Compound & Space group & Method & Result & observed \\
\hline
Al4MgZnO8 & F-43m & DFT-PBE & mass density 3.963 g cm⁻³; ⟨dNN⟩ 1.939 Å; a 8.172 Å; average nearest-neighbor distance around Zn (CN = 4) 1.973 Å; average nearest-neighbor distance around Mg (CN = 4) 1.962 Å & - \\
Rb2SnBr2Cl4 & I4/mmm & DFT-PBEsol & mass density 3.608 g cm⁻³; ⟨dNN⟩ 2.749 Å; a 7.280 Å; cell parameter along the c axis 10.27 Å; average distance from Br to the nearest atom 2.600 Å; average distance from Cl to the nearest atom 2.453 Å & - \\
HfZrTiGeO8 & I-4 & DFT-PBEsol & mass density 6.887 g cm⁻³; ⟨dNN⟩ 1.868 Å; a 4.899 Å; cell parameter along the c axis 10.41 Å; average nearest-neighbor distance around Ti (CN = 4) 1.854 Å; average nearest-neighbor distance around Ge (CN = 4) 1.777 Å & - \\
Sn4Se5S3 & Cm & DFT-PBE & mass density 4.993 g cm⁻³; ⟨dNN⟩ 2.668 Å; a 13.28 Å; lattice constant b 7.603 Å; cell parameter along the c axis 7.793 Å; angle β between the conventional lattice vectors a and c 125.3 degrees & - \\
VMnCrAlO6 & R3 & DFT-PBE & mass density 4.732 g cm⁻³; ⟨dNN⟩ 1.928 Å; a 5.014 Å; cell parameter along the c axis 13.58 Å; average nearest-neighbor distance around Cr (CN = 6) 2.002 Å; average nearest-neighbor distance around Mn (CN = 6) 2.096 Å & - \\
Al2Fe2Co & C2/m & DFT-PBE & mass density 6.014 g cm⁻³; ⟨dNN⟩ 2.462 Å; average nearest-neighbor distance around Fe (CN = 8) 2.503 Å; average nearest-neighbor distance around Al (CN = 8) 2.563 Å & - \\
Pb6Te2SSe3 & Cm & DFT (r2SCAN) & mass density 7.596 g cm⁻³; ⟨dNN⟩ 2.941 Å; a 17.45 Å; lattice constant b 4.340 Å; cell parameter along the c axis 11.00 Å; angle β between the conventional lattice vectors a and c 111.9 degrees & - \\
ScGaO3 & C2/m & DFT-PBEsol & mass density 4.595 g cm⁻³; ⟨dNN⟩ 1.889 Å; a 12.80 Å; lattice constant b 3.165 Å; cell parameter along the c axis 5.942 Å; angle β between the conventional lattice vectors a and c 102.3 degrees & - \\
Zr3Si2GeN8 & C2 & DFT-PBE & mass density 4.929 g cm⁻³; ⟨dNN⟩ 1.823 Å; a 9.527 Å; lattice constant b 7.449 Å; cell parameter along the c axis 6.721 Å; angle β between the conventional lattice vectors a and c 133.4 degrees & - \\
SnGeO4 & C2 & DFT-PBE & mass density 3.638 g cm⁻³; ⟨dNN⟩ 1.849 Å; a 9.335 Å; lattice constant b 5.378 Å; cell parameter along the c axis 9.288 Å; angle β between the conventional lattice vectors a and c 91.46 degrees & - \\
CaZnSnSe4 & Aem2 & DFT-PBEsol & mass density 4.717 g cm⁻³; ⟨dNN⟩ 2.538 Å; a 10.00 Å; lattice constant b 8.389 Å; cell parameter along the c axis 9.063 Å; average nearest-neighbor distance around Ca (CN = 4) 2.936 Å & - \\
LaScO3 & R-3c & DFT-PBEsol & mass density 5.889 g cm⁻³; ⟨dNN⟩ 2.134 Å; a 5.740 Å; cell parameter along the c axis 13.75 Å; average nearest-neighbor distance around Sc (CN = 6) 2.083 Å & LaScO3 (perovskite, Pnma): density = 5.786 g/cm³ (from unit-cell volume) \\